First-principles data

At the r2SCAN-L level, AlP2Ti5Zr [Amm2] shows a density of states within about 0.2 eV of the Fermi energy of 0.470 states/eV per atom.

At the PET-OMat-S (machine-learned potential) level, ordered Cd0.2Zn0.8Se0.8Te0.2 [R3m] shows a Voigt–Reuss–Hill shear modulus of 20.17 GPa, an aggregate Young's modulus Y (VRH) of 53.07 GPa, a single-crystal elastic constant C11 of 76.44 GPa, a single-crystal elastic constant C12 of 30.79 GPa, a single-crystal elastic constant C13 of 30.76 GPa and a single-crystal elastic constant C33 of 96.01 GPa.

According to DFT-LDA, AgPt [R-3m] (+0.5% biaxial strain in the (0001) plane) has a density of states within about 0.2 eV of the Fermi energy of 0.750 states/eV per atom and a Fermi-surface average of vF of 4.874 10⁵ m/s.

At the GGA-PBEsol level, BaTeBr [Immm] (remark: without LO-TO splitting) shows a top zone-centre optical mode of 172 cm^-1.

At the r2SCAN-L level, RuVCoGa [F-43m] shows a density of states within about 0.2 eV of the Fermi energy of 0.710 states/eV per atom, a Fermi-surface average of vF of 2.068 10⁵ m/s, a DOS spin polarization near EF of 93.35 % and a highest spin magnetic moment among all atomic sites of 0.916 μB.

At the r2SCAN+D3(BJ) level, MgAl2GeO6 [P-3m1] (on the lattice of MgAl2SnO6) shows an average nearest-neighbour interatomic distance of 1.855 Å and an average nearest-neighbor distance at the 6-coordinate Ge site of 1.986 Å.

At the PET-OMat-S (machine-learned potential) level, Cu2InSn [Pmmn] (started as Pmmn) shows a Voigt–Reuss–Hill shear modulus of 20.66 GPa, an aggregate Young's modulus Y (VRH) of 56.47 GPa, a νH of 0.366, a vL (polycrystal) of 3.548 km/s, a polycrystalline shear wave velocity of 1.629 km/s and a Debye temperature from elastic constants of 204.0 K.

At the HSE level, CuPd2Sn4 [R-3m] (+3% biaxial strain in the (11-20) plane) shows a density of states within about 0.2 eV of the Fermi energy of 0.300 states/eV per atom, a strain-induced change in total energy of 12.87 meV atom⁻¹ and an average in-plane normal stress (+ tensile, − compressive) of 3.014 GPa.

At the rSCAN level, AlNi3 [Cmmm] shows a density of states within about 0.2 eV of the Fermi energy of 0.801 states/eV per atom.

At the HSE06@PBE level, Hf2KLaO6 [Amm2] shows a calculated energy gap of 5.43 eV.

At the GGA-PBEsol level, ordered In0.5Al0.5BN2 [P3m1] shows a compression modulus of 220 GPa.

At the GW (G0W0 from HSE06) level, LaOSe [Cmce] shows a median of the energy distribution of optical transitions of 7.436 eV.

At the SevenNet-0 (machine-learned potential) level, BiGaIn4N4 [R3m] (remark: without LO-TO splitting) shows a top zone-centre optical mode of 517 cm^-1.

At the Stillinger-Weber (force field) level, TeZn [R3m] shows a Voigt–Reuss–Hill shear modulus of 20.11 GPa, an aggregate Young's modulus Y (VRH) of 53.34 GPa, a single-crystal elastic constant C11 of 79.43 GPa, a single-crystal elastic constant C12 of 38.44 GPa, a single-crystal elastic constant C13 of 35.90 GPa and a single-crystal elastic constant C33 of 81.80 GPa. When TeZn (F-43m) is measured, the shear modulus is 23.5 GPa and the Young's modulus is 61.3 GPa (bulk sample, nanoindentation).

At the SevenNet-0+D3(BJ) (machine-learned potential) level, CFN [I4mm] shows a single-crystal elastic constant C11 of 25.72 GPa, a single-crystal elastic constant C12 of 33.55 GPa, a single-crystal elastic constant C13 of 3.49 GPa, a single-crystal elastic constant C33 of 82.83 GPa and a single-crystal elastic constant C44 of -4.54 GPa.

At the GGA-PBEsol level, Mg2Zn3S4Te [R3m] shows an extinction coefficient κ (λ = 193 nm) of 1.958.

According to HSE, GeHf2 [I4/mcm] (+1.5% uniaxial strain along [110]) has a V/N of 19.5 Å3/atom.

According to CAM-B3LYP, GeSSe5Sn2 [P3m1] has a calculated energy gap of 3.13 eV.

According to DFT-LDA, Ga3Ti2Zn [Cmmm] has a density of states within about 0.2 eV of the Fermi energy of 0.457 states/eV per atom.

According to optB88-vdW, Rb2CaMgBi2 [P-4m2] has a V/N of 38.8 Å3/atom.

At the GGA-PBEsol level, Al2CrMnPt4 [P4mm] shows a calculated energy gap of 0.00 eV.

According to MACE-MPA-0 (machine-learned potential), BaGeS4Sr [P2_1/m] has an E_f of -1.45 eV per atom.

According to EAM (force field), Ag3Mo5 [C2/m] has a lowest optical-branch frequency at the BZ center (negative for an imaginary mode) of 99.09 cm^-1.

According to HSE06+D3, gamma-nitrogen (N) (remark: doubtful: two programs disagree under rev-vdW-DF2) has an a of 3.982 Å.